{"formula": "niobium tungsten sulfide (NbWS₄)", "case": "two-dimensional structure", "xc": "DFT-PBEsol", "a [angstrom]": 3.232, "lattice constant b [angstrom]": 5.608, "mean nearest-neighbor separation [angstrom]": 2.411, "thickness excluding van der Waals radii [angstrom]": 3.132, "avg. distance from Nb to its 6 NNs [angstrom]": 2.446}
{"formula": "KNa₂TaNb₂O₉", "sg": "Pm, #6", "xc": "MACE-MPA-0+D3(BJ) (machine-learned potential)", "volume [Å³/atom]": 12.9}
{"formula": "rutile tin(IV) oxide (100)", "case": "4.8 Å thick layer", "xc": "RPBE", "E_vac − E_CBM [eV]": 6.30, "measured": "SnO2 (P42/mnm): electron affinity = 4.8 eV"}
{"formula": "In₁₂P₆As₃BiSb₂", "sg": "P1, #1", "xc": "DFT-r2SCAN", "remark": "doubtful: it includes the strain energy of another functional's geometry", "mixing energy relative to In₄P₂AsSb and In₄P₂AsBi in the Cm structure [meV/atom]": 0.349}
{"formula": "bismuth antimonide (BiSb)", "sg": "R3m, #160", "case": "(11-20)-oriented surface, 4.4 Å thick layer", "xc": "DFT-PBEsol", "surface formation energy [J m-2]": 0.32}
{"formula": "Mg-Y-Lu compound MgYLu", "sg": "C2, #5", "xc": "revPBE", "D(E) averaged from about 0.4 eV below to about 0.4 eV above EF [states/eV per atom]": 1.278}
{"formula": "Ta2C", "case": "(10-10) film, about 8 Å thick, with Nb for the outermost Ta", "xc": "RPBE", "D(E) averaged from about 0.2 eV below to about 0.2 eV above EF [states/eV per atom]": 0.739}
{"formula": "hafnium titanium nitride (HfTi₃N₄)", "sg": "R-3m, #166", "case": "neutral Ti vacancy (VTi) (site 1 of 2), 32-atom supercell, referenced to the pure elements", "xc": "PET-OMAD-S (machine-learned potential)", "ΔEf [eV]": 3.75}